{"compound": "otherwise H-passivated (110) surface of Si", "system": "band of the Si-H stretch of SiH bonded to three Si (2 modes per cell) at the reacting site after the step SiH3CH3(g) → SiH2CH3* + H* (at two bonded surface atoms (bare Si and bare Si)), slab model with a cell area of 1.3 nm²", "method": "PBEsol", "remark": "the product may have lower forms", "intensity-weighted centroid of the harmonic frequencies [cm⁻¹]": 2075}
{"compound": "α-quartz silica", "system": "H interstitial (Hᵢ), charge +1, C1 symmetry, local vibrational mode: the highest of 2, mainly a stretch of O-H", "method": "r²SCAN", "remark": "may depend on the cell's size and k-points; rough, as the stretch pulls hard on its neighbours", "harm. freq. [cm⁻¹]": 3186, "harmonic wavenumber with deuterium substituted for the hydrogen atom of the defect [cm⁻¹]": 2325, "harmonic LVM frequency with one ¹⁶O located 1.00 Å from the defect H replaced by ¹⁸O [cm⁻¹]": 3175}